## TaNiB2 [Pnma]
HSE06 with spin–orbit coupling results
undoped carriers of each sign (300 K): 2.8e+21 per cm³
undoped carriers of each sign (600 K): 2.9e+21 per cm³
undoped carriers of each sign (900 K): 3e+21 per cm³

## Cu₂SiTe₃ [Cc, no. 9]
r2SCAN+rVV10 and r2SCAN results
largest shear thickness coupling k2: 0.4 %
largest clamped film e31f: 0.14 C/m²
largest harvesting figure: 0.13 GPa

## CdEuB₅O₁₀ [P2₁/c, no. 14], 300 K
r²SCAN results
frequency below which heat is carried in 100 nm grains (50%): 61 cm-1
frequency below which heat is carried in 100 nm grains (90%): 300 cm-1

## ZnTiSiO5 [Cc]
r²SCAN results
electronic permittivity: 3.88
ionic permittivity: 10.1
refractive index: 1.97
birefringence: 0.080
reflectance below the gap: 0.107
electronic polarisability: 11.0 Å³ per formula unit

## PdNbSi [Pnma, no. 62]
r²SCAN results
plasma energy (a): 2.8 eV
plasma energy (b): 2.7 eV
plasma energy (c): 2.9 eV

## gold(I) sulfide [Pn3̄m, no. 224], positive charge carriers (holes)
r2SCAN with spin–orbit coupling results
Seebeck coefficient at 300 K (doping 1e+18 per cm³): 415 μV/K
Seebeck coefficient at 300 K (doping 1e+19 per cm³): 227 μV/K
Seebeck coefficient at 300 K (doping 1e+20 per cm³): 95 μV/K
Seebeck coefficient at 300 K (doping 1e+21 per cm³): 46 μV/K

## Sr₂Sb₂O₂S₃ [C2/m, no. 12]
r2SCAN with spin–orbit coupling results
undoped conductivity over relaxation time (best conducting, 600 K): 4.1e-05 ×10¹⁸ per Ω m s
undoped conductivity over relaxation time (best conducting, 900 K): 0.0054 ×10¹⁸ per Ω m s
undoped conductivity over relaxation time (second, 600 K): 2.8e-05 ×10¹⁸ per Ω m s
undoped conductivity over relaxation time (second, 900 K): 0.0036 ×10¹⁸ per Ω m s
undoped conductivity over relaxation time (third, 600 K): 3e-06 ×10¹⁸ per Ω m s
undoped conductivity over relaxation time (third, 900 K): 0.00036 ×10¹⁸ per Ω m s

## UK₄O₅ [P1̄, no. 2], positive charge carriers (holes)
HSE06 with spin–orbit coupling results
remark: The holes are so heavy that they may hop rather than move in bands, which the calculation assumes
Seebeck coefficient at 600 K (doping 1e+18 per cm³): 819 μV/K
Seebeck coefficient at 600 K (doping 1e+19 per cm³): 620 μV/K
Seebeck coefficient at 600 K (doping 1e+20 per cm³): 422 μV/K
Seebeck coefficient at 600 K (doping 1e+21 per cm³): 220 μV/K